Simulation summary

[r2SCAN with HSE06 band edges] CuSrSF [P4/nmm, No. 129], Sr vacancy, in the growth that favours it most (remark: further charges may be stable): ΔH_f (E_F = E_VBM + E_g/2) = 0.07 eV
[r2SCAN with HSE06 band edges] InSiO3 [P-31m, No. 162], In vacancy: acceptor ionization energy (0/-) = 1.78 eV, (0/-) CTL below the CBM = 2.57 eV, (-/2-) CTL above the VBM = 2.13 eV, (-/2-) CTL below the CBM = 2.22 eV, (2-/3-) CTL above the VBM = 3.34 eV, (2-/3-) CTL below the CBM = 1.01 eV
[DFT-r2SCAN] WAl2O6 (0001) [P-31m, No. 162], outermost layer half a plane of Al, subsurface 3 O: E_surf = 1.35 J/m²
[r2SCAN+rVV10 with HSE06 band edges] InSiSe3 [C2/m, No. 12], Se vacancy, site 4i at 0.31 0 0.39 (remark: further charges may be stable; From another starting structure this defect rearranged the whole cell, so a lower form exists, its energies are upper limits, and its levels may be wrong): zero-phonon line (ZPL) for electron capture at q = +1 = 1.04 eV, Franck–Condon shift for electron capture at charge +1 = 0.63 eV, average phonon energy for electron capture in charge state +1 = 24 meV, HR factor S, lower limit (e⁻ capture, charge state +1) = 26.1, classical energy barrier to non-radiative electron capture by the defect in charge state +1 = 0.07 eV
[DFT-r2SCAN] Co16Ta6Si7 (100) [Fm-3m, No. 225], outermost layer 4 Si, subsurface Ta and, on the other side, outermost layer Ta, subsurface 4 Co: average surface energy of the two slab faces = 3.03 J/m², average isotropic surface stress (positive = tensile) = 1.8 N/m
[r2SCAN with HSE06 band edges] Sr3Ge2B6O16 [P-1], N on O's site, site 2i at 0.29 0.96 0.69: number of unpaired spins in charge state +1 = 0.00, number of unpaired spins in charge state 0 = 1, number of unpaired spins in charge state -1 = 0.00
[r2SCAN+rVV10] chromium antimony triselenide (CrSbSe3) [Pnma, No. 62], (100) facet, outermost layer Sb, subsurface Se, Se, Cr and 2 Se: displacement of surface antimony atoms away from the middle of the slab = -0.04 angstrom
[PBE0] bromellite (beryllium monoxide), H interstitial complexed with the Be vacancy: pair binding energy for (V_Be–H_i)[+] from V_Be[0] + H_i[+] (> 0 is attractive) = 2.11 eV, pair binding energy for (V_Be–H_i)[0] from V_Be[-] + H_i[+] (> 0 is attractive) = 3.00 eV, pair binding energy for (V_Be–H_i)[-] from V_Be[2-] + H_i[+] (> 0 is attractive) = 3.82 eV, pair binding energy for (V_Be–H_i)[3-] from V_Be[2-] + H_i[-] (> 0 is attractive) = -0.92 eV
[r2SCAN on a learned potential's paths] TiZrCuSe4 [Imma, No. 74], Cu diffusion via vacancies, path: the easiest that leads in all three directions: 3D migration barrier = 0.69 eV
[r2SCAN+rVV10] C12H12Cl4Cu2N6 (001) [C2/c, No. 15], outermost layer H, subsurface CH, H (out of CuH), C (out of C2H), C, Cl, N, C, CH (out of C2H), Cu (out of CuH), C and NH2Cl: directionally averaged tensile surface stress = 0.3 N/m
[DFT-HSE06] Ti2Ca3O7 (001) [I4/mmm, No. 139], outermost layer TiO2, subsurface Ca, from the bulk band edges: electron affinity (EA) = 3.45 eV
[r2SCAN+rVV10] NiGeS3 [Amm2]: E_exf per unit area = 10.9 meV Å⁻², E_exf per atom = 45 meV per atom, exfoliation energy from a more stable stacking = 12.2 meV Å⁻², ΔV_vac across the monolayer = 0.34 eV
[r2SCAN with HSE06 band edges] sodium lutetium sulfide (NaLuS2) [R-3m, No. 166], Lu vacancy (remark: further charges may be stable): zero-phonon line (ZPL) for electron capture at q = -2 = 1.83 eV, Franck–Condon shift for electron capture at charge -2 = 0.59 eV, average phonon energy for electron capture in charge state -2 = 24 meV, HR factor S, lower limit (e⁻ capture, charge state -2) = 24.0, classical energy barrier to non-radiative electron capture by the defect in charge state -2 = 0.66 eV, peak photon energy emitted if electron capture by the -2 charge state is radiative = 1.24 eV
[DFT-r2SCAN] AlInCu2SeS3 (100) [P1, No. 1], outermost layer S, subsurface In, from the bulk band edges: electron affinity (EA) = 4.41 eV
[r2SCAN with HSE06 band edges] Cd2Si2AsP3 [C2], P on Si's site, in the growth that favours it most: defect formation energy ΔH_D,q (q = +1, E_F = E_V) = 0.13 eV, defect formation energy ΔH_D,q (q = -1, E_F = E_V) = 3.40 eV, defect formation energy ΔH_D,q (q = -2, E_F = E_V) = 5.57 eV, defect formation energy ΔH_D,q (q = -3, E_F = E_V) = 8.02 eV
[r2SCAN with HSE06 band edges] Ga5Bi3O12 [Ia-3d, No. 230], Bi self-interstitial (remark: further charges may be stable): (3+/+) CTL above the VBM = 2.60 eV, (3+/+) CTL below the CBM = 1.81 eV, (+/-) CTL above the VBM = 3.25 eV, (+/-) CTL below the CBM = 1.16 eV
[DFT-r2SCAN] MoTaN (100) [P4/nmm, No. 129], outermost layer MoTaN, subsurface MoTaN: directionally averaged tensile surface stress = 2.0 N/m
[DFT-r2SCAN] Sr2Ti2Sb2OF2 [I4/mmm], neutral Ti vacancy, Ti-rich: defect formation energy = 2.42 eV
[DFT-r2SCAN] SrSbAsO6 (0001) [P312, No. 149], outermost layer half a plane of Sr, subsurface 3 O: displacement of surface strontium atoms away from the middle of the slab = -0.45 angstrom
[DFT-r2SCAN] TiP2 [Pnma], (100) surface, ending in P over P and Ti: displacement of surface phosphorus atoms away from the middle of the slab = -0.11 angstrom
[DFT-r2SCAN] CrFeSr2AsO3 [P4/nmm, No. 129], neutral Cr vacancy, Cr-rich: defect formation energy = 4.32 eV
[r2SCAN+rVV10 with HSE06 band edges] SnMgSb2 [I-42d, No. 122], Sn self-interstitial (remark: further charges may be stable): zero-phonon line (ZPL) for electron capture at q = +2 = 0.53 eV, Franck–Condon shift for electron capture at charge +2 = 0.20 eV, peak photon energy emitted if electron capture by the +2 charge state is radiative = 0.33 eV, 300 K emission peak width (FWHM) for capture of a CBM electron by the +2 charge state = 0.24 eV
[r2SCAN+rVV10 with HSE06 band edges] Ag2GeTeS2 [Imm2, No. 44], S-on-Ge antisite: (+/0) CTL above the VBM = 0.04 eV, donor ionization energy (+/0) = 0.94 eV, acceptor ionization energy (0/-) = 0.83 eV, (0/-) CTL below the CBM = 0.16 eV
[r2SCAN+rVV10] tantalum(IV) selenide (TaSe2) [R-3m, No. 166]: density of states at the Fermi energy including spin-orbit interaction = 0.56 per eV per atom
[r2SCAN+rVV10 with HSE06 band edges] Al2CaBa2As4 [C2/m, No. 12], La substituting for Ca, in the growth that favours it most: ΔH_f (E_F = E_VBM + E_g/2) = -0.01 eV
[DFT-HSE06] ZnGeAs1.25P0.75 [I-42d, No. 122], random solid solution: E_g to the CB edge at the BZ-boundary k-point (0.5, 0.5, 0) = 1.54 eV, band gap from the valence band maximum to the conduction band edge near k = (0.14, 0, 1) = 1.61 eV
[r2SCAN+U] kutnahorite (CaMnC2O6): total magnetic moment per atom = 0.00 Bohr magnetons per atom
[DFT-HSE06] Pt2PdMgO6 [Cmmm, No. 65], Pt self-interstitial (remark: further charges may be stable): (2+/+) CTL above the VBM = 1.52 eV, (2+/+) CTL below the CBM = 0.65 eV
[r2SCAN with HSE06 band edges] AlCu2BS4 [I-4, No. 82], Al-on-Cu antisite, site 2a at 0 0 0 (remark: further charges may be stable): emission FWHM at 300 K for hole capture in charge state 0 = 0.44 eV
[DFT-r2SCAN] AgGa0.9In0.1O2 [R-3m, No. 166], random solid solution: average Ga–O nearest-neighbor distance = 2.00 angstrom, average In–O nearest-neighbor distance = 2.14 angstrom
[DFT-HSE06] bixbyite diindium trioxide, O vacancy complexed with the O vacancy: metastable (4+/3+) CTL above the VBM = 1.75 eV, metastable (4+/3+) CTL below the CBM = 0.85 eV, metastable (3+/2+) CTL above the VBM = 1.30 eV, metastable (3+/2+) CTL below the CBM = 1.31 eV
[DFT-HSE06] Sr2NiTeO6 [Fm-3m], (100) surface, ending in half a plane of Sr2O2 over NiTeO4, Sr2O2 and NiTeO4, from the bulk band edges: electron affinity (EA) = 1.30 eV